DFT results

Task: estimate the DFT-PBEsol result for orthorhombic C3 Cr1 Ta2 (space group Immm).
Answer: net spin moment 0.36 μB/atom

Task: estimate the DFT (LDA) result for orthorhombic O4 Ti1 V1 (space group Pmn21).
Answer: net spin moment 0.17 μB/atom

Q: What does rigid-ion Morse (force field) give for tetragonal Ba3 O9 Sn2 Ti1 (space group P4/mmm) (-1.6% biaxial strain in the (100) plane)?
A: The average volume per atom is 13.4 A^3/atom.

Task: estimate the PET-OMat-S+D3(BJ) (machine-learned potential) result for cubic Bi1 Lu1 Ni1 (space group F-43m) (on the lattice of LuNiSb).
Answer: longitudinal sound velocity v_l (polycrystalline) 4.199 km/s, transverse wave speed c_T in a polycrystalline solid 2.426 km/s and elastic Debye temperature θ_D 297.1 K

Q: What does PBE0 give for hexagonal Mo1 Te4 W1 (space group P-6m2)?
A: The calculated bandgap energy is 1.85 eV.

Q: What does rev-vdW-DF2 give for rhombohedral bismuth oxyselenide (space group R3m)?
A: The mass density is 8.726 g/cm^3, the nearest-neighbor distance averaged over all atoms is 2.522 Å, the a is 3.794 Å, the lattice parameter c is 24.23 Å and the average Se-site bond length (3 nearest neighbors) is 2.814 Å.

Task: estimate the PBE0@PBE result for triclinic Pd1 Pt1 S2 Se2 (space group P-1) (-3% uniaxial strain along [001]).
Answer: calculated bandgap energy 1.36 eV

Q: What does PBEsol+D3(BJ) give for LiInS2 (space group P3m1)?
A: The calculated direct band gap is 0.535 eV.
Experimentally, LiInS2 (orthorhombic, Pna21) has a band gap of 3.57 eV (direct).